Simulation summary

According to DFT-r2SCAN, Ca5Ge5Si2 (space group C2/m, no. 12) has a L* value of 75, a CIELAB a* (+ red, − green) of 0.00, a b* value of 0.00 and a chroma C* of 0.00.

At the DFT-r2SCAN level, hexagonal LiBH4 (space group P6_3mc, no. 186) shows an electron DOS effective mass of 3.8 mₑ, an effective conduction band density of states (300 K) of 1.9e+20 cm⁻³, an energy separation to the next conduction band of 0.26 eV, a mh* of 2.3 mₑ, a m*_DOS,h of 9.3 mₑ and an effective density of states for holes at T = 300 K of 7.2e+20 cm⁻³.

At the DFT-r2SCAN level, Sc2RhPd5 (space group Pbam, no. 55) shows an average QTAIM charge of Sc of 1.65 e, an average QTAIM charge of Rh of -0.57 e and an average QTAIM charge of Pd of -0.54 e.

At the DFT-r2SCAN level, FrNaHgF6 (space group P312, no. 149) shows an average QTAIM charge of Fr of 0.98 e, an average QTAIM charge of Na of 0.91 e, an average QTAIM charge of Hg of 1.80 e and an average QTAIM charge of F of -0.61 e.

At the DFT-r2SCAN level, CrFe14Al (space group P4/mmm, no. 123) shows a principal component of the electric field gradient at the chromium site of 0.69 ×10²¹ V/m², a Cr quadrupolar asymmetry parameter ηQ of 0.00, an absolute value of eQV_zz/h at the chromium nucleus of 2.51 MHz, a highest NQR transition frequency for Cr of 1.25 MHz, a principal component of the electric field gradient at the aluminum site of 0.20 ×10²¹ V/m² and an Al quadrupolar asymmetry parameter ηQ of 0.00.

According to r2SCAN+rVV10, K3USn2Se6 (space group C2/m, no. 12) has an absolute local spin moment on U including SOC of 1.26 μB.

According to r2SCAN+rVV10, CuRuBr6 (space group C2/m, no. 12) has a shortest Cu–Br distance of 2.42 Å and a shortest Ru–Br distance of 2.42 Å.

At the DFT-r2SCAN level, La2Pd3AgSn4 (space group P-4m2) shows an average volume per atom of 23.1 A^3/atom.

At the r2SCAN+rVV10 level, C6H12N2O5 (space group C2/c, no. 15) shows a principal component of the electric field gradient at the nitrogen site of -7.56 ×10²¹ V/m², a N quadrupolar asymmetry parameter ηQ of 0.37, an absolute value of eQV_zz/h at the nitrogen nucleus of 3.74 MHz and a highest NQR transition frequency for N of 3.15 MHz.

At the DFT-r2SCAN level, CaCu2Zn4 (space group I4/mmm) shows a bulk modulus B0 of 88 GPa.

According to DFT-r2SCAN, Hg5O4Br2 (space group Ibam) has a computed direct band gap with SOC of 0.42 eV.

According to r2SCAN+rVV10 shifted to the HSE06 gap, BaCeS3 (space group Pnma, no. 62) has a computed offset of the absorption onset above the band gap of 0.09 eV, an absorption threshold for vertical transitions at α = 10 μm⁻¹ of 2.31 eV, an α_direct at λ = 589 nm of 0.00 per μm and an ideal solar cell efficiency for a 0.5 μm thick absorber with direct absorption only of 16.9 %.

At the DFT-r2SCAN level, MgZrAu2 (space group P4/mmm) shows a Zr magnetic moment of 0.46 μB.

According to DFT-r2SCAN, Nb4SnC2Se (space group P-6m2, no. 187) has an average volume per atom of 15.4 A^3/atom.

According to DFT-r2SCAN, Ba3Mg9Ag2 (space group Immm) has a Ba 5p electron count per atom (filled states) of 6.0, a Ba 5p-band center vs. EF (occupied states) of -14.10 eV, an Ag 4d electron count per atom (filled states) of 9.9 and an Ag 4d-band center vs. EF (occupied states) of -4.95 eV.

According to DFT-r2SCAN, Sc2CoNi (space group P4/mmm, no. 123) has a mean Bader atomic volume of scandium of 10.8 Å^3, a mean Bader atomic volume of cobalt of 20.4 Å^3 and a mean Bader atomic volume of nickel of 20.7 Å^3.

According to DFT-r2SCAN, Ir2GeSi (space group P2_1/c, no. 14) has an unscreened free-electron (Drude) plasma energy of 3.82 eV, a smallest principal Drude plasma energy ħω_p of 2.60 eV, a ħω of the lowest plasmon of 22.21 eV, a solar absorptance αs (opaque) of 55 %, a VLT (10 nm film) of 34 % and a hyperbolic bandwidth of 0.06 eV.

At the DFT-r2SCAN level, Pb4O(BO3)(PO4) (space group P2_1/c, no. 14) shows an effective mass of electrons of 0.90 mₑ.

According to DFT-r2SCAN, ScHfSb2 (space group R-3m, no. 166) has a Fermi-level density of states of 0.50 per eV per atom.

According to r2SCAN+rVV10, AuCrTe4 (space group P2/m, no. 10) has a Te 5p electron count per atom (filled states) of 4.3 and a Te 5p-band center vs. EF (occupied states) of -3.29 eV.

At the DFT-r2SCAN level, In5Te (space group Cmmm, no. 65) shows a shortest In–In bond length of 3.10 Å and a shortest In–Te distance of 3.16 Å.

According to DFT-r2SCAN, SmTmS3 (space group Pnma, no. 62) has an electron DOS effective mass of 0.38 mₑ, an effective conduction band density of states (300 K) of 6e+18 cm⁻³, an energy separation to the next conduction band of 0.64 eV, a mh* of 0.93 mₑ, a m*_DOS,h of 2.1 mₑ and an effective density of states for holes at T = 300 K of 7.5e+19 cm⁻³.

According to r2SCAN shifted to the HSE06 gap, K2NaSnF8 (space group P2/m, no. 10) has an absorption threshold for vertical transitions at α = 1 μm⁻¹ of 4.76 eV, a computed offset of the absorption onset above the band gap of 0.37 eV, an absorption threshold for vertical transitions at α = 10 μm⁻¹ of 5.30 eV, an α_direct at λ = 589 nm of 0.00 per μm and an ideal solar cell efficiency for a 0.5 μm thick absorber with direct absorption only of 0.0 %.

At the DFT-r2SCAN level, Rh4PtZn2Sn (space group P4/mmm, no. 123) shows a Fermi-level density of states of 0.47 per eV per atom.

According to DFT-r2SCAN, Sc4HfZr3N8 (space group R-3m) (remark: metallic, and in good metals electrons carry most of the heat) has a B/G ratio of 1.35, a longitudinal wave velocity of 8.45 km s⁻¹, a speed of sound (transverse waves) of 5.16 km s⁻¹, a mean acoustic wave velocity of 5.70 km s⁻¹, a Debye temp. of 748 K and a theoretical minimum κL of 2.0 W/(m K).

At the r2SCAN+rVV10 level, NbHSeS (space group R3m, no. 160) shows an occupied S 3p band center relative to the valence band maximum of -2.72 eV.

At the DFT-r2SCAN level, Sc2WNi9 (space group P4/mmm, no. 123) (remark: metallic, and in good metals electrons carry most of the heat) shows a B/G ratio of 2.05, a longitudinal wave velocity of 5.83 km s⁻¹, a speed of sound (transverse waves) of 3.17 km s⁻¹, a mean acoustic wave velocity of 3.54 km s⁻¹, a Debye temp. of 458 K and a theoretical minimum κL of 1.3 W/(m K).

At the DFT-r2SCAN level, C15b CaMgNi4 shows a second-order elastic constant C11 of 177 GPa, a second-order elastic constant C12 of 86.8 GPa and a second-order elastic constant C44 of 64.6 GPa.

At the r2SCAN+rVV10 level, C10H11Cl2NO2 (space group Pc, no. 7) shows a computed VBM–CBM gap of 2.43 eV.

According to DFT-HSE06, Na2PbGeCl6 (space group R3, no. 146) has a computed Eg (direct) of 4.24 eV, a bandgap calculated with spin–orbit coupling (SOC) of 3.55 eV and a computed direct band gap with SOC of 3.58 eV.

At the DFT-r2SCAN level, Gd3IrGa2AlGe2 (space group Amm2) shows a Ga 4s electron count per atom (filled states) of 1.1, a Ga 4s-band center vs. EF (occupied states) of -7.09 eV, a Ga 4p electron count per atom (filled states) of 2.1, a Ga 4p-band center vs. EF (occupied states) of -3.62 eV, an Al 3p electron count per atom (filled states) of 2.0 and an Al 3p-band center vs. EF (occupied states) of -3.82 eV.

At the DFT-r2SCAN level, Y2FeGaC (space group P4/mmm, no. 123) shows an Y 4d electron count per atom (filled states) of 2.0, an Y 4d-band center vs. EF (occupied states) of -2.43 eV, a Fe 3d electron count per atom (filled states) of 6.6, a Fe 3d-band center vs. EF (occupied states) of -2.43 eV, a Ga 4s electron count per atom (filled states) of 1.2 and a Ga 4s-band center vs. EF (occupied states) of -6.30 eV.